{"compound": "MoTe4Br", "space_group": "P-1", "system": "at 4 GPa", "method": "r2SCAN+rVV10", "hole mass (harmonic mean over directions) [m_e]": 0.573}
{"compound": "Se2Sn", "system": "two-dimensional structure, -1.5% equibiaxial in-plane strain", "method": "GGA-PBEsol", "remark": "without LO-TO splitting", "highest zone-center phonon frequency [cm⁻¹]": 267}